Crystal; Space group; Case; Method; Remark; Result
Ga3AlN2P2; Cm; -; PBEsol; -; "lattice constant a 11.82 Å; lattice constant b 3.505 Å; lattice constant c 6.071 Å; density 4.371 g/cm³; mean distance to the nearest neighbour 2.047 Å; β of the conventional cell 99.89 °"
SnCdSe2; -; freestanding sheet, uniaxial strain εxx = +0.75%, x ∥ shortest lattice vector; PBE; doubtful; ionization potential 5.49 eV
YMn6Al6; Immm; -; PBE; -; energy of formation -0.25 eV per atom
EuPdPtAs2; P4/nmm; (001) plane strained biaxially by +3%; PBE; -; "largest spin moment on one atom 6.498 μB; energy relative to the unstrained cell 9.514 meV/atom; mean in-plane stress, positive in tension 2.586 GPa"